Zr2CBr2 [R-3m]; r²SCAN+rVV10; density: 5.86 g/cm³; energy above competing phases: -119 meV/atom; cohesive energy: 5.99 eV/atom; states at Fermi level: 0.23 per eV per atom
BaSn2S4 [Ama2]; r²SCAN; density: 4.09 g/cm³; energy above competing phases: 23 meV/atom; cohesive energy: 3.98 eV/atom
SrTiTeO6 [P312]; GGA-PBE; density: 4.61 g/cm³; energy above competing phases: -33 meV/atom; cohesive energy: 5.35 eV/atom
Cs3CuAu2Sb2 [C2/m]; r²SCAN; density: 6.23 g/cm³; energy above competing phases: 38 meV/atom; cohesive energy: 2.73 eV/atom
calcium dicarbide [Pa-3]; r²SCAN; density: 2.15 g/cm³; energy above competing phases: 155 meV/atom; cohesive energy: 5.85 eV/atom; vs experiment: CaC2 (I4/mmm): density 2.22 g/cm³ (specific gravity)
SrZnB2O5 [Pc]; GGA-PBE; density: 3.59 g/cm³; energy above competing phases: 42 meV/atom; cohesive energy: 5.81 eV/atom
Hg3Au2S4 [I-42m]; r²SCAN+rVV10; density: 8.29 g/cm³; energy above competing phases: 90 meV/atom; cohesive energy: 2.55 eV/atom
Ba2RhH5 [Pmn21]; r²SCAN; density: 4.87 g/cm³; energy above competing phases: 3 meV/atom; cohesive energy: 3.28 eV/atom
vacancy-ordered double perovskite Cs2SnCl6 [Fm-3m]; r²SCAN+rVV10; density: 3.65 g/cm³; energy above competing phases: -95 meV/atom; cohesive energy: 3.32 eV/atom
CoS2 [Pa-3]; r²SCAN+rVV10; density: 4.90 g/cm³; energy above competing phases: -39 meV/atom; cohesive energy: 4.22 eV/atom; states at Fermi level: 0.32 per eV per atom; vs experiment: density 4.8213 g/cm³ (300 K)
Cu2CoO3 [Pmmn]; PBE+U; density: 6.04 g/cm³
TiNbAs [Pnma]; r²SCAN; density: 7.16 g/cm³; energy above competing phases: -16 meV/atom; cohesive energy: 5.47 eV/atom; states at Fermi level: 0.49 per eV per atom